DFT results

formula & case & method & remark & thermochemical threshold at 0 K [eV] \\
\hline
the gas-phase dissociative electron attachment e⁻ + MoMeF → MoF⁻ + CH3 & - & CCSD(T)//ωB97X-D3(BJ) & not checked against measurements; a ground state's spin is unsure & 1.48 \\
gas-phase dissociative ionization e⁻ + Ti(vinyl)(OMe)3 → Ti(OMe)3⁺ + C2H3 + 2 e⁻ & - & ωB97M-V//ωB97X-D3(BJ) & not checked against measurements & 9.43 \\
the gas-phase dissociative ionization e⁻ + GeH2(PMe3) → GeH(PMe3)⁺ + H + 2 e⁻ & - & CCSD(T)//ωB97X-D3(BJ) & not checked against measurements & 9.12 \\
the gas-phase ion-pair formation e⁻ + SiF3(SMe) → SiF3⁻ + SMe⁺ + e⁻ & - & PBE0-D3(BJ)//ωB97X-D3(BJ) & not checked against measurements & 10.70 \\
gas-phase dissociative electron attachment e⁻ + GeH2(NHMe2) → GeH(NHMe2)⁻ (as loosely held pieces) + H & - & ωB97M-V//ωB97X-D3(BJ) & not checked against measurements & 2.72 \\
gas-phase reaction e + CHFI$_2$ → CHI$_2$ + F⁺ + 2e & - & CCSD(T)//ωB97X-D3(BJ) & - & 21.71 \\
gas-phase dissociative electron attachment e⁻ + SiF3(NEt2) → SiF3 + NEt2⁻ & - & r²SCAN-D4//ωB97X-D3(BJ) & not checked against measurements & 3.55 \\
the gas-phase dissociative ionization e⁻ + AlBr3(NHMe2) → AlBr2(NHMe2)⁺ + Br + 2 e⁻ & - & PBE0-D3(BJ)//ωB97X-D3(BJ) & not checked against measurements & 10.41 \\
the gas-phase dissociative ionization e⁻ + FeCp2 → FeCp + Cp⁺ + 2 e⁻ & - & ωB97M-V//ωB97X-D3(BJ) & not checked against measurements; a ground state's spin is unsure & 12.57 \\
the gas-phase dissociative ionization e⁻ + InMe3(thf) → InMe3 + THF⁺ + 2 e⁻ & thf: tetrahydrofuran & B2GP-PLYP-D3(BJ)//ωB97X-D3(BJ) & not checked against measurements & 9.96 \\
gas-phase dissociative electron attachment e⁻ + V(vinyl)Cl3 → VCl3 + C2H3⁻ & - & CCSD(T)//ωB97X-D3(BJ) & not checked against measurements; some of this molecule's thresholds have a large triples correction & 1.66 \\
the gas-phase dissociative ionization e⁻ + TaCl(OEt) → TaCl⁺ + OEt + 2 e⁻ & - & r²SCAN-D4//ωB97X-D3(BJ) & not checked against measurements; a ground state's spin is unsure; a structure keeps a stray imaginary mode & 12.72 \\
electron-impact ion-pair formation from gas-phase OsO$_2$F giving OsO$_2$⁺ and F⁻ & - & B2GP-PLYP-D3(BJ)//ωB97X-D3(BJ) & not checked against measurements & 11.47 \\
Cl atom elimination from InH$_2$Cl upon gas-phase electron capture to leave the InH$_2$⁻ anion & - & CCSD(T)//ωB97X-D3(BJ) & not checked against measurements & 2.78 \\
the gas-phase dissociative ionization e⁻ + c-C4F8O → C4F7O⁺ (SMILES F[C]1OC(F)(F)C(F)(F)C1(F)F) + F + 2 e⁻ & parent molecule: octafluorotetrahydrofuran & ωB97M-V//ωB97X-D3(BJ) & - & 13.41 \\
dissociative electron ionisation of an isolated GaHI molecule into GaI⁺, atomic hydrogen and 2 outgoing electrons & - & r²SCAN-D4//ωB97X-D3(BJ) & not checked against measurements & 10.26 \\